Calculated properties

Task: estimate the DFT-HSE06 result for a substitutional Tc impurity at the Al site in sapphire (Al2O3) (charge +3, spin 1/2, about C1 symmetry, nucleus: Al with 6 O at 1.81 to 2.08 Å, 3.61 Å from the atom with the most spin) (remark: the isotropic part lacks core polarization).
Answer: smallest-magnitude principal value of the ²⁷Al hyperfine tensor 3.47 MHz, intermediate-magnitude principal component of A(²⁷Al) 3.63 MHz and largest-magnitude principal value of the ²⁷Al hyperfine tensor 7.25 MHz

Task: estimate the DFT-HSE06 result for a substitutional Ni impurity at the Al site in wurtzite AlN [No. 186] (charge -1, spin 1, about Cs symmetry, nucleus: Al with 4 N at 1.89 to 1.90 Å, 4.95 Å from the atom with the most spin) (remark: the isotropic part lacks core polarization).
Answer: smallest-magnitude principal value of the ²⁷Al hyperfine tensor 1.17 MHz, intermediate-magnitude principal component of A(²⁷Al) 1.18 MHz and largest-magnitude principal value of the ²⁷Al hyperfine tensor 2.15 MHz